At the r2SCAN+SOC level, the (11-20) surface of Ta2NbCN2 [P3m1] (7.4 Å film) shows an electronic DOS in a window of about ±0.2 eV centered on the Fermi energy of 0.513 states/eV per atom.
At the HSE06 hybrid DFT level, rhombohedral Cu1 Pd1 [R3̄m] shows an electronic DOS in a window of about ±0.2 eV centered on the Fermi energy of 0.323 states/eV per atom and an avg. Fermi velocity vF of 8.477 10⁵ m/s.
At the r2SCAN+SOC level, CaPtAuAl2 [P4/nmm] shows an electronic DOS in a window of about ±0.2 eV centered on the Fermi energy of 0.482 states/eV per atom.
At the HSE06 hybrid DFT level, orthorhombic Ni2 Si1 Sr1 [Pmmn] shows an electronic DOS in a window of about ±0.2 eV centered on the Fermi energy of 0.253 states/eV per atom.